the reaction Ir(C2H4)2(Cp)* → Ir(C2H4)2* + (Cp)* on Ir(111) precovered with 1.2 (Cp) per nm², 1.61 nm² cell; harmonic transition-state theory on optB88-vdW//rev-vdW-DF2 (remark: the same calculation in rev-vdW-DF2 missed its lab check on clean surfaces' barriers; DFT didn't follow the whole path; may be too fast, as any rise to the separated fragments isn't counted); decadic logarithm of the forward rate coefficient in s⁻¹ at 200 °C: 1.6; decadic logarithm of the forward rate coefficient in s⁻¹ at 300 °C: 3.4; decadic logarithm of the forward rate coefficient in s⁻¹ at 400 °C: 4.7
uncharged aqueous species [La(C4H3O6)(H2O)6], tricapped trigonal prismatic, singlet, ligand bound by 1 alcohol O, 1 alcohol OH and 1 carboxyl O, protonated at coordinated alcohol O; ligand, in any protonation state: L-tartrate; B3LYP-D4/C-PCM with 12 explicit outer waters; mean La–O bond length to the ligand's alcohol group: 2.487 Å; mean La–O_carboxyl distance: 2.563 Å; average of the La–OH(alcohol) bond lengths: 2.810 Å; average La–O_w bond distance: 2.698 Å; total number of HBs donated to the outer solvating waters: 10; no. of H-bonds accepted from outer H₂O: 10
bare (0001) surface of α-Al2O3, F atom (bonded to Si) of intact adsorbed SiF2, coverage 0.73 per nm²; r²SCAN ΔSCF on r²SCAN+rVV10 geometries (remark: not checked against measurements; partly dissociated, with a bond stretched by over 18%; at best metastable, as a reacted form is lower); F 1s binding energy shift relative to F bonded to Si in gas-phase SiF2: -2.35 eV; F 1s CLS in the initial-state approximation, relative to F bonded to Si in isolated SiF2 molecules: -1.00 eV; final-state contribution to the F 1s core-level shift relative to F bonded to Si in gas-phase SiF2: -1.35 eV
2H-MoS2 (P63/mmc) with Os on 4.17% of the Mo sites (7.7×10²⁰ cm⁻³), bulk layered crystal, periodic array of neutral dopants, at the undoped r2SCAN+rVV10 lattice, site symmetry mm2, no spin-orbit coupling; HSE06 on r²SCAN+rVV10 geometries (remark: not checked against measurements; the valence band edge is ill-defined); shift caused by doping in the lowest of the levels split from the top of the valence band: -0.102 eV; VBM spectral weight (lowest split component): 76 %; dopant-induced energy shift of the second-lowest-lying state split from the valence-band edge: 0.133 eV; share of the valence-band-edge spectral weight in the second-lowest split level: 21 %